Simulation summary

r²SCAN+rVV10 run on α-cristobalite SiO2(101) with an F coverage of 4.9 nm⁻², ligand transfer F* + GeCl4 → Cl* + GeFCl3, which hands Cl to a top Si atom (originally bonded to 3 O and 1 F), 1.63 nm² cell finished: zero-point correction to the activation barrier from the adsorbed state = -0.02 eV, zero-point correction to the apparent activation barrier, measured from the separated reactants = -0.01 eV, ΔZPE of adsorption before reaction = 0.01 eV, ZPVE correction to ΔE_rxn (separated products relative to separated reactants) = -0.01 eV
r²SCAN+rVV10 run on otherwise hydrogen-covered silicon (001)-(2×1) surface with SB steps in the nonrebonded configuration, reaction SiH4(g) → SiH3* + H* (dissociative adsorption) at two neighbouring atoms of a step's edge (bare Si and bare Si), 4.73 nm² cell finished: zero-point energy correction to the activation energy from the adsorbed state = -0.03 eV, ΔZPE of the transition state relative to the separated reactants = 0.00 eV, zero-point correction to E_ads before reaction = 0.03 eV, zero-point energy correction to the reaction energy from the separated reactants to the product = 0.07 eV
r²SCAN+rVV10 run on clean Si(001)-(2×1) with a single substitutional Ge in the top layer, at the nearest equivalent site not directly bonded to the reaction site, reaction PH3(g) → PH2* + H* (dissociative adsorption) at the two atoms of one dimer (bare Si and bare Si), 2.36 nm² cell (remark: the adsorbed state is at another site) finished: zero-point energy correction to the activation energy from the adsorbed state = -0.09 eV, zero-point correction to E_ads before reaction = 0.09 eV
r²SCAN+rVV10 run on H-terminated Ge(100)-(2×1) (one H per dimer atom), etch step (*Ge)2(*GeH)GeF + HF(g) + H2O(g) → (*Ge)(*GeH)GeF2 + *GeH + H2O(g) (HF breaking the Ge-Ge back bond, with H2O as the proton's relay), 1.28 nm² cell finished: ZPE correction to the activation energy from the adsorbed state = -0.15 eV, ZPE(TS) − ZPE(separated reactants) = 0.03 eV, zero-point energy correction to the co-adsorption energy of the two reactant molecules = 0.18 eV, ΔE_ZPE (separated reactants → separated products) = 0.00 eV
r²SCAN+rVV10 run on otherwise H-covered 4H-SiC(000-1), reaction C3H8(g) → CH(CH3)2* + H* (dissociative adsorption) at two neighbouring top atoms (bare C and bare C), 0.98 nm² cell finished: zero-point energy correction to the activation energy from the adsorbed state = -0.17 eV, ΔZPE of the transition state relative to the separated reactants = -0.15 eV, zero-point correction to E_ads before reaction = 0.02 eV, zero-point energy correction to the reaction energy from the separated reactants to the product = 0.11 eV
r²SCAN+rVV10 run on clean (001) surface of germanium with 2×1 periodicity, reaction GeH4(g) → GeH3* + H* (dissociative adsorption; GeH3 goes to the Sn atom and H to the Ge atom) at the two atoms of one dimer (bare Ge and bare Sn), 2.56 nm² cell (remark: the saddle covers only part of the step) finished: zero-point energy correction to the activation energy from the adsorbed state = -0.05 eV, ΔZPE of the transition state relative to the separated reactants = -0.03 eV
r²SCAN+rVV10 run on β-Si3N4 (0001) surface with NH2 and NH densities of 6.0 and 6.0 nm⁻², respectively, reaction N-H* + SiMe3(NMe2) → N-SiMe3* + HNMe2 (first ligand exchange), 1.50 nm² cell finished: zero-point energy correction to the activation energy from the adsorbed state = -0.03 eV, ΔZPE of the transition state relative to the separated reactants = -0.03 eV, zero-point correction to E_ads before reaction = 0.00 eV, ZPE(separated products) − ZPE(separated reactants) = 0.04 eV
r²SCAN+rVV10 run on H-covered GaN(0001)-2×2 with N adatoms, reaction Mg(C5H5)2(g) + H* → MgC5H5* + C5H6(g) (exchange with a surface group; the molecule's C atom bonds to the surface group's H atom, and the rest of the molecule stays on the surface) at a surface N adatom, 1.05 nm² cell (remark: the saddle covers only part of the step) finished: zero-point energy correction to the activation energy from the adsorbed state = -0.15 eV, ΔZPE of the transition state relative to the separated reactants = -0.15 eV